zinc-blende GaP (F4̄3m, No. 216), Sb-for-Ga substitution (Sb_Ga), charge -1, spin 1/2, about C3v symmetry, nucleus: Sb with 3 P at 2.59 Å, part of the defect and with the most spin; r2SCAN on HSE06 geometries (remark: the isotropic part lacks core polarization; in a test radical the isotropic part was over 25% off the all-electron value); isotropic ¹²¹Sb hyperfine coupling a 2336 MHz; axial ¹²¹Sb hyperfine coupling b (A∥ = a + 2b) 251 MHz
diamond-cubic Ge, vacancy–Sb defect pair (Va_Ge–Sb_Ge), at the measured lattice, charge 0, spin 1/2, about Cs symmetry, nucleus: Sb with 3 Ge at 2.64 to 2.66 Å, part of the defect, 3.56 Å from the atom with the most spin; DD-PBE0 on HSE06 geometries (remark: the isotropic part lacks core polarization); isotropic ¹²¹Sb hyperfine coupling a 183 MHz; axial ¹²¹Sb hyperfine coupling b (A∥ = a + 2b) -5.92 MHz